First-principles data

Formula	Symmetry	Case	Functional	Remark	Result
BiSbTe3	P21/m	sheet, 1 layer	PBE+D3(BJ)	-	mean nearest-neighbour distance 3.024 angstrom; vertical distance between the top and bottom atoms 7.509 angstrom; lattice constant a 4.287 angstrom; lattice parameter b 7.435 angstrom
ordered Hf0.75Ti0.25S2	P2/m	atomically thin sheet, 1 ML	r2SCAN+D3(BJ)	-	mean nearest-neighbour distance 2.490 angstrom; vertical distance between the top and bottom atoms 2.921 angstrom; lattice constant a 3.582 angstrom; lattice parameter b 12.38 angstrom
TaTiRu2	Pmma	(1 0 0) surface plane, t_film = 6.6 Å	PBEsol	-	mean nearest-neighbour distance 2.609 angstrom; distance between the top and bottom atomic planes of the slab 4.458 angstrom; min. internuclear distance 2.542 angstrom
GdFeO3-type SrRuO3	-	(0 0 1) surface plane, t_film = 5.6 Å	PBE	-	mean nearest-neighbour distance 2.035 angstrom; distance between the top and bottom atomic planes of the slab 4.907 angstrom; min. internuclear distance 1.851 angstrom
GeO2	P6322	-	PBE	doubtful	mean nearest-neighbour distance 1.764 angstrom; length of lattice vector c 9.347 angstrom; avg. distance from Ge to its 4 NNs 1.771 angstrom
LaYO3	P3m1	(11-20) surface plane, t_film = 5.7 Å	PBEsol	-	mean nearest-neighbour distance 2.195 angstrom; distance between the top and bottom atomic planes of the slab 4.403 angstrom; min. internuclear distance 2.053 angstrom
Nd2O2Te	I4/mmm	(101) surface, 3.8 Å film	PBEsol	-	mean nearest-neighbour distance 2.359 angstrom; distance between the top and bottom atomic planes of the slab 2.021 angstrom; min. internuclear distance 2.175 angstrom
TiSi	Cmmm	(010) surface, 6.2 Å film	r²SCAN	-	mean nearest-neighbour distance 2.630 angstrom; distance between the top and bottom atomic planes of the slab 4.155 angstrom; min. internuclear distance 2.629 angstrom